Q: What does LAK + Boltzmann transport with a constant mean free path give for Hf3Cu4Si4 (space group Immm) (r2SCAN structure, axes a < b < c) (remark: the same calculation in r2SCAN missed its lab check)?
A: The normal Hall coefficient at 295 K (low field along a, negative for n-type conduction) is -0.995 ×10⁻¹⁰ m³/C, the ordinary low-field Hall coefficient RH for B ∥ b at 295 K (negative for electrons) is 2.79 ×10⁻¹⁰ m³/C, the low-field ordinary Hall coeff. (295 K, B ∥ c, n-type negative) is 5.49 ×10⁻¹⁰ m³/C and the low-field ordinary Hall constant at 295 K, averaged over field directions (positive if hole-like) is 2.43 ×10⁻¹⁰ m³/C.

Task: estimate the r2SCAN+SOC + Boltzmann transport with a constant mean free path result for MgZr2 (space group R-3m) (r2SCAN structure) (remark: the same calculation in r2SCAN missed its lab check; the mean Hall coefficient's sign depends on the scattering that is assumed; so anisotropic that a polycrystal's value can lie far from the mean).
Answer: normal Hall coefficient at 295 K (low field along a, negative for n-type conduction) -3.18 ×10⁻¹⁰ m³/C, low-field ordinary Hall coeff. (295 K, B ∥ c, n-type negative) -4.48 ×10⁻¹⁰ m³/C and low-field ordinary Hall constant at 295 K, averaged over field directions (positive if hole-like) -3.61 ×10⁻¹⁰ m³/C

Task: estimate the r2SCAN+SOC + Boltzmann transport with a constant mean free path result for Pt2ZrIn (space group Fm-3m) (r2SCAN structure) (remark: the same calculation in r2SCAN missed its lab check; the lattice has imaginary phonons at 295 K in one or more functionals).
Answer: low-field ordinary Hall constant at 295 K (positive if hole-like) -0.076 ×10⁻¹⁰ m³/C

Q: What does PBEsol + Boltzmann transport with a constant relaxation time give for rhombohedral trinickel carbide (r2SCAN structure) (remark: the same calculation in r2SCAN missed its lab check on Hall coefficients for a constant mean free path)?
A: The normal Hall coefficient at 295 K (low field along a, negative for n-type conduction) is -1.20 ×10⁻¹⁰ m³/C, the low-field ordinary Hall coeff. (295 K, B ∥ c, n-type negative) is 1.54 ×10⁻¹⁰ m³/C and the low-field ordinary Hall constant at 295 K, averaged over field directions (positive if hole-like) is -0.282 ×10⁻¹⁰ m³/C.

Q: What does LAK + Boltzmann transport with a constant mean free path give for orthorhombic molybdenum hemicarbide (r2SCAN structure, axes a < c < b) (remark: the same calculation in r2SCAN missed its lab check)?
A: The normal Hall coefficient at 295 K (low field along a, negative for n-type conduction) is -3.31 ×10⁻¹⁰ m³/C, the ordinary low-field Hall coefficient RH for B ∥ b at 295 K (negative for electrons) is 1.39 ×10⁻¹⁰ m³/C, the low-field ordinary Hall coeff. (295 K, B ∥ c, n-type negative) is -1.00 ×10⁻¹⁰ m³/C and the low-field ordinary Hall constant at 295 K, averaged over field directions (positive if hole-like) is -0.976 ×10⁻¹⁰ m³/C.

Q: What does LAK + Boltzmann transport with a constant mean free path give for La2Zn3Ge6 (space group Cmcm) (r2SCAN structure, axes c < a < b) (remark: the same calculation in r2SCAN missed its lab check; so anisotropic that a polycrystal's value can lie far from the mean)?
A: The normal Hall coefficient at 295 K (low field along a, negative for n-type conduction) is -26.1 ×10⁻¹⁰ m³/C, the ordinary low-field Hall coefficient RH for B ∥ b at 295 K (negative for electrons) is 18.8 ×10⁻¹⁰ m³/C, the low-field ordinary Hall coeff. (295 K, B ∥ c, n-type negative) is -28.0 ×10⁻¹⁰ m³/C and the low-field ordinary Hall constant at 295 K, averaged over field directions (positive if hole-like) is -11.8 ×10⁻¹⁰ m³/C.

Q: What does r2SCAN+SOC + Boltzmann transport with a constant mean free path give for YNiAl4 (space group Cmcm) (r2SCAN structure, axes a < c < b) (remark: the same calculation in r2SCAN missed its lab check; so anisotropic that a polycrystal's value can lie far from the mean)?
A: The normal Hall coefficient at 295 K (low field along a, negative for n-type conduction) is 3.74 ×10⁻¹⁰ m³/C, the ordinary low-field Hall coefficient RH for B ∥ b at 295 K (negative for electrons) is 1.02 ×10⁻¹⁰ m³/C, the low-field ordinary Hall coeff. (295 K, B ∥ c, n-type negative) is 2.02 ×10⁻¹⁰ m³/C and the low-field ordinary Hall constant at 295 K, averaged over field directions (positive if hole-like) is 2.26 ×10⁻¹⁰ m³/C.

Task: estimate the r2SCAN + Boltzmann transport with a constant relaxation time result for HfBeSi (space group P63/mmc) (r2SCAN structure) (remark: this method missed its lab check on Hall coefficients for a constant mean free path; a component's sign depends on the scattering that is assumed).
Answer: normal Hall coefficient at 295 K (low field along a, negative for n-type conduction) -0.493 ×10⁻¹⁰ m³/C, low-field ordinary Hall coeff. (295 K, B ∥ c, n-type negative) -26.1 ×10⁻¹⁰ m³/C and low-field ordinary Hall constant at 295 K, averaged over field directions (positive if hole-like) -9.01 ×10⁻¹⁰ m³/C

Q: What does PBEsol + Boltzmann transport with a constant mean free path give for LaOs4As12 (space group Im-3) (r2SCAN structure) (remark: the same calculation in r2SCAN missed its lab check)?
A: The low-field ordinary Hall constant at 295 K (positive if hole-like) is 15.5 ×10⁻¹⁰ m³/C.

Q: What does r2SCAN + Boltzmann transport with a constant relaxation time give for BaPd2P2 (space group P4/mmm) (r2SCAN structure) (remark: this method missed its lab check on Hall coefficients for a constant mean free path; so anisotropic that a polycrystal's value can lie far from the mean)?
A: The normal Hall coefficient at 295 K (low field along a, negative for n-type conduction) is 3.76 ×10⁻¹⁰ m³/C, the low-field ordinary Hall coeff. (295 K, B ∥ c, n-type negative) is -1.51 ×10⁻¹⁰ m³/C and the low-field ordinary Hall constant at 295 K, averaged over field directions (positive if hole-like) is 2.00 ×10⁻¹⁰ m³/C.

Task: estimate the HSE06 + Boltzmann transport with a constant mean free path result for LuNi (space group Pnma) (r2SCAN structure, axes b < c < a) (remark: the same calculation in r2SCAN missed its lab check; a component's sign depends on the scattering that is assumed; so anisotropic that a polycrystal's value can lie far from the mean).
Answer: normal Hall coefficient at 295 K (low field along a, negative for n-type conduction) -0.178 ×10⁻¹⁰ m³/C, ordinary low-field Hall coefficient RH for B ∥ b at 295 K (negative for electrons) 0.536 ×10⁻¹⁰ m³/C, low-field ordinary Hall coeff. (295 K, B ∥ c, n-type negative) 1.20 ×10⁻¹⁰ m³/C and low-field ordinary Hall constant at 295 K, averaged over field directions (positive if hole-like) 0.519 ×10⁻¹⁰ m³/C

Task: estimate the HSE06 + Boltzmann transport with a constant mean free path result for Li4RhH4 (space group I4/m) (r2SCAN structure) (remark: the same calculation in r2SCAN missed its lab check; a component's sign depends on the scattering that is assumed).
Answer: normal Hall coefficient at 295 K (low field along a, negative for n-type conduction) -0.554 ×10⁻¹⁰ m³/C, low-field ordinary Hall coeff. (295 K, B ∥ c, n-type negative) -9.97 ×10⁻¹⁰ m³/C and low-field ordinary Hall constant at 295 K, averaged over field directions (positive if hole-like) -3.69 ×10⁻¹⁰ m³/C